PrCoSnH2 (P63/mmc) by r²SCAN (remark: not an altermagnet) → current spin polarization along the optimal direction 0.00 %, maximum altermagnetic spin splitting 0.00 eV, average AM spin splitting 0.000 eV
FeInReO6 (P-421m) by r²SCAN (remark: not an altermagnet) → current spin polarization along the optimal direction 0.00 %, maximum altermagnetic spin splitting 0.00 eV, average AM spin splitting 0.000 eV
CuMg<sub>9</sub>O<sub>10</sub> (C2/m) by r2SCAN+U (remark: not an altermagnet) → current spin polarization along the optimal direction 0.00 %, maximum altermagnetic spin splitting 0.00 eV, average AM spin splitting 0.000 eV
Br<sub>2</sub>Mo<sub>2</sub>O (C2/m) by r2SCAN+U+rVV10 (remark: not an altermagnet) → current spin polarization along the optimal direction 0.00 %, maximum altermagnetic spin splitting 0.00 eV, average AM spin splitting 0.000 eV
Sr2Bi2NiMnGe2O12 (Cc) by r²SCAN (remark: not an altermagnet) → current spin polarization along the optimal direction 0.00 %, maximum altermagnetic spin splitting 0.00 eV, average AM spin splitting 0.000 eV
Cr(OH)Cl<sub>2</sub>·H<sub>2</sub>O (I4<sub>1</sub>) by r2SCAN+U (remark: not an altermagnet) → current spin polarization along the optimal direction 0.00 %, maximum altermagnetic spin splitting 0.00 eV, average AM spin splitting 0.000 eV
Ba<sub>3</sub>Cr<sub>2</sub>H<sub>18</sub>MnRu<sub>3</sub> (Cc) by r²SCAN (remark: not an altermagnet) → current spin polarization along the optimal direction 0.00 %, maximum altermagnetic spin splitting 0.00 eV, average AM spin splitting 0.000 eV
MnPd<sub>2</sub>Zn (Pmma) by r²SCAN → current spin polarization along the optimal direction 25 %, maximum altermagnetic spin splitting 1.17 eV, average AM spin splitting 0.124 eV, stabilization energy of the best altermagnetic state over the best non-altermagnetic state 8.5 meV per magnetic atom
AsCaMnO<sub>5</sub> (C2/c) by r²SCAN (remark: not an altermagnet) → current spin polarization along the optimal direction 0.00 %, maximum altermagnetic spin splitting 0.00 eV, average AM spin splitting 0.000 eV
InVO3 (Cc) by r2SCAN+U (remark: not an altermagnet) → current spin polarization along the optimal direction 0.00 %, maximum altermagnetic spin splitting 0.00 eV, average AM spin splitting 0.000 eV
IrO<sub>4</sub>Sc (I4<sub>1</sub>md) by r²SCAN → current spin polarization along the optimal direction 47 %, maximum altermagnetic spin splitting 0.47 eV, average AM spin splitting 0.136 eV, stabilization energy of the best altermagnetic state over the best non-altermagnetic state 16.2 meV per magnetic atom
Bi3V16O32 (P1) by r2SCAN+U (remark: not an altermagnet) → current spin polarization along the optimal direction 0.00 %, maximum altermagnetic spin splitting 0.00 eV, average AM spin splitting 0.000 eV
O<sub>4</sub>SrV<sub>2</sub> (I4<sub>1</sub>/amd) by r2SCAN+U (remark: not an altermagnet) → current spin polarization along the optimal direction 0.00 %, maximum altermagnetic spin splitting 0.00 eV, average AM spin splitting 0.000 eV
vanadium triiodide (P4<sub>2</sub>/m) by r2SCAN+U+rVV10 (remark: not an altermagnet) → current spin polarization along the optimal direction 0.00 %, maximum altermagnetic spin splitting 0.00 eV, average AM spin splitting 0.000 eV
Co<sub>4</sub>Ga<sub>8</sub>Rh (P4/mmm) by r²SCAN → current spin polarization along the optimal direction 19 %, maximum altermagnetic spin splitting 1.06 eV, average AM spin splitting 0.076 eV, stabilization energy of the best altermagnetic state over the best non-altermagnetic state 13.9 meV per magnetic atom
O3-type sodium chromium disulfide by r²SCAN → current spin polarization along the optimal direction 0.00 %, maximum altermagnetic spin splitting 0.00 eV, average AM spin splitting 0.000 eV
dimanganese trioxide (C2/c) by r2SCAN+U (remark: not an altermagnet) → current spin polarization along the optimal direction 0.00 %, maximum altermagnetic spin splitting 0.00 eV, average AM spin splitting 0.000 eV
FeSbO4 (P-421m) by r2SCAN+U → current spin polarization along the optimal direction 0.00 %, maximum altermagnetic spin splitting 0.00 eV, average AM spin splitting 0.000 eV, stabilization energy of the best altermagnetic state over the best non-altermagnetic state -1.0 meV per magnetic atom
CoIr (P6<sub>3</sub>/mmc) by r²SCAN (remark: not an altermagnet) → current spin polarization along the optimal direction 0.00 %, maximum altermagnetic spin splitting 0.00 eV, average AM spin splitting 0.000 eV
BiRuO4 (P21/c) by r²SCAN (remark: not an altermagnet) → current spin polarization along the optimal direction 0.00 %, maximum altermagnetic spin splitting 0.00 eV, average AM spin splitting 0.000 eV
AlReO4 (I41md) by r²SCAN (remark: not an altermagnet) → current spin polarization along the optimal direction 0.00 %, maximum altermagnetic spin splitting 0.00 eV, average AM spin splitting 0.000 eV
Mn2CrS3 (C2/c) by r²SCAN → current spin polarization along the optimal direction 9 %, maximum altermagnetic spin splitting 0.68 eV, average AM spin splitting 0.226 eV, stabilization energy of the best altermagnetic state over the best non-altermagnetic state 12.4 meV per magnetic atom
CCo<sub>2</sub>Mn<sub>2</sub> (P4/mmm) by r²SCAN (remark: not an altermagnet) → current spin polarization along the optimal direction 0.00 %, maximum altermagnetic spin splitting 0.00 eV, average AM spin splitting 0.000 eV
AuCu<sub>8</sub>Mn<sub>4</sub>Ni<sub>3</sub> (Amm2) by r²SCAN → current spin polarization along the optimal direction 37 %, maximum altermagnetic spin splitting 0.57 eV, average AM spin splitting 0.097 eV
monoclinic Cu1 Nd2 O6 Ti1 (#14) by r²SCAN → current spin polarization along the optimal direction 0.00 %, maximum altermagnetic spin splitting 0.00 eV, average AM spin splitting 0.000 eV, stabilization energy of the best altermagnetic state over the best non-altermagnetic state -5.0 meV per magnetic atom
CoNSr (I4/mmm) by r²SCAN (remark: not an altermagnet) → current spin polarization along the optimal direction 0.00 %, maximum altermagnetic spin splitting 0.00 eV, average AM spin splitting 0.000 eV
CrKOS<sub>2</sub>V (Imma) by r²SCAN (remark: not an altermagnet, but too close in energy to one to be ranked) → current spin polarization along the optimal direction 0.00 %, maximum altermagnetic spin splitting 0.00 eV, average AM spin splitting 0.000 eV
O<sub>9</sub>V<sub>4</sub>W (P-1) by r2SCAN+U (remark: not an altermagnet) → current spin polarization along the optimal direction 0.00 %, maximum altermagnetic spin splitting 0.00 eV, average AM spin splitting 0.000 eV
ZrV2O5 (Cc) by r2SCAN+U (remark: not an altermagnet) → current spin polarization along the optimal direction 0.00 %, maximum altermagnetic spin splitting 0.00 eV, average AM spin splitting 0.000 eV
MnNiY<sub>2</sub> (I4<sub>1</sub>md) by r²SCAN → current spin polarization along the optimal direction 7 %, maximum altermagnetic spin splitting 0.61 eV, average AM spin splitting 0.104 eV, stabilization energy of the best altermagnetic state over the best non-altermagnetic state 29.7 meV per magnetic atom
CuHgO<sub>6</sub>Se<sub>2</sub> (P2<sub>1</sub>/c) by r²SCAN → current spin polarization along the optimal direction 0.00 %, maximum altermagnetic spin splitting 0.00 eV, average AM spin splitting 0.000 eV, stabilization energy of the best altermagnetic state over the best non-altermagnetic state -5.2 meV per magnetic atom
γ-manganese(III) oxyhydroxide by r2SCAN+U → current spin polarization along the optimal direction 0.00 %, maximum altermagnetic spin splitting 0.00 eV, average AM spin splitting 0.000 eV, stabilization energy of the best altermagnetic state over the best non-altermagnetic state -43.3 meV per magnetic atom